GeSi3O8 (P-4), +3% uniaxial strain along [100], other dimensions held / HSE06@PBE / theoretical E_g (direct) 7.003 eV
ZrO2 (P4_2/nmc), (001) in-plane biaxial strain of -1.5% / GW (G0W0 from PBE) / theoretical E_g (direct) 5.795 eV; vs experimental value: ZrO2 (tetragonal, P42/nmc): smallest direct gap = 5.87 eV (film, nanostructure, 5 nm layers in Al2O3 nanolaminate, Al2O3 absorption subtracted, optical transmission and reflection)
rock-salt SrS (Fm-3m) / GW (G0W0 from PBE) / theoretical E_g (direct) 4.533 eV; vs experimental value: smallest direct gap = 4.83 eV (NaCl structure, 2 K, at X)
ScInGa2O6 (P-3m1), (10-10) in-plane biaxial strain of -3% / GW (G0W0 from PBE) / theoretical E_g (direct) 4.072 eV
Au2ClI (P3m1) / PBE0 / theoretical E_g (direct) 0.369 eV
B2NP (P-6m2) / HSEsol / theoretical E_g (direct) 0.759 eV
PbZrO3 (Amm2) / LDA / theoretical E_g (direct) 2.808 eV
CdHgBe2S4 (P3m1) / PBEsol / theoretical E_g (direct) 1.045 eV
Hf3SnO8 (Immm) / HSE06 / theoretical E_g (direct) 4.401 eV
NaLuTi2O6 (Amm2), 5 GPa / r2SCAN+rVV10 / theoretical E_g (direct) 3.295 eV
ScAl3N4 (Pmm2), in the GaAl3N4 lattice / GW (G0W0 from PBEsol) / theoretical E_g (direct) 4.292 eV
SiGe5N8 (Pm), under uniaxial strain of +0.75% in the [001] direction / HSE06@PBE / theoretical E_g (direct) 3.994 eV